r2SCAN+rVV10 predicts that a C atom (in C5H13AlO; bonded to H, O and 2 C) of reacted AlMe2(OiPr) (inserted into a surface Si-O bond) on dehydrated a-SiO₂ surface carrying free OH groups (1.4 per nm²) alongside strained, exposed Si atoms (areal coverage of 0.69 per square nanometer) (remark: one small patch, and a learned potential made the glass; the surface is metastable, as it has a lower form; other products may be lower) has a r(C-H) of 1.09 Å, a r(C-O) of 1.49 Å, a C-C bond distance of 1.51 Å and a height relative to the topmost heavy atom of the surface before adsorption of 1.4 Å.